DFT results

At the DFT (r2SCAN) level, the tri-alpha-PbO2-type ZnTa₂O₆ (100) surface shows an IP of 6.65 eV.

According to r2SCAN+U+rVV10, triclinic Co₉Ti₃Si₁₆B₂O₅₀ (P1̄) has an enthalpy of formation of -2.58 eV/atom.

At the r2SCAN+rVV10 level, Hg2Mo3I7Br (P-1) shows a bulk modulus B of 13 GPa.

According to hybrid DFT (HSE06), tetragonal BaAg₂SiSe₄ (I4̄2m) has a calculated VBM–CBM gap of 1.25 eV. In the lab, it shows a band gap of 1.83 eV (tetragonal).